formula	space group	case	method	remark	result
LiTaO3	R3c	(10-11) facet, LiNbO3-type structure, 16.9 Å slab, with a stepped cut in a cell of 5.47 × 9.09 Å at 86°, on one of the slab's two faces, for the Li atom 0.66 Å below the outermost atom	r2SCAN	may depend on the slab's thickness; the slab may have begun to change phase, so it may depend on the thickness	QTAIM atomic charge 0.91 e; minimum Li-O distance 1.916 Å
pristine tantalum (110) substrate	-	surface Ta atom (bonded to 10 Ta, and to O and C of the adsorbate; 0.1 Å above the adsorbate-free surface's top heavy atom; one of 4 alike) beside intact adsorbed Mo(CO)6, coverage 0.81 per nm²	r²SCAN ΔSCF on r²SCAN+rVV10 geometries	its lab check passed, but had no case like this	Ta 4f7/2 BE (vs. E_F, one-point calibration to experiment) 22.33 eV; Ta 4f7/2 relative binding energy (substrate line set to zero) 0.76 eV; initial-state contribution to the Ta 4f7/2 core-level shift relative to the substrate peak 0.81 eV; Ta 4f7/2 XPS shift due to final-state effects, measured from the substrate's own peak -0.05 eV
surface reaction Al(CH3)2Cl(ads) → Al(CH3)2(ads) + Cl(ads) on Al/Co-terminated CoAl(110) initially covered with CH2CHCH2 at 3.3 per nm²	-	0.91 nm² cell	harmonic transition-state theory on optB88-vdW//rev-vdW-DF2	the same calculation in rev-vdW-DF2 missed its lab check on clean surfaces' barriers; the barrier may be too high, as the path starts above the reactants' lowest state; the layer rearranges into a higher form than its reference, and a lower one may exist; no saddle, and the path may rise further; may be too fast, as any rise to the separated fragments isn't counted	log10(k_1/s⁻¹), forward step, T = 200 °C 6.6; log10(k_1/s⁻¹), forward step, T = 300 °C 7.6; log10(k_1/s⁻¹), forward step, T = 400 °C 8.3; decadic logarithm of the reactive sticking coefficient at 300 °C in the absence of blocking by the layer 0.0
TiN(111)/Hf0.5Zr0.5O2 (orthorhombic)/TiN(111) + 5.6 O/nm²	-	O atom (bonded to 2 Hf at 2.10 to 2.29 Å and 3 Ti at 2.14 to 2.40 Å; 3.3 Å from the defect's centre; 1.5 Å outside the electrode's outer plane that the polarization points towards) at F on O's site (3.8 Å into the orthorhombic Hf0.5Zr0.5O2 from the electrode's outer plane that the polarization points towards) in a stack	r²SCAN ΔSCF	atoms' shifts narrowly missed their lab check; one small model of the interface; the oxide has a head-to-head domain wall; the oxide's binding energies are probably too high	Fermi-level-referenced O 1s binding energy (calibrated with one measured line) 532.00 eV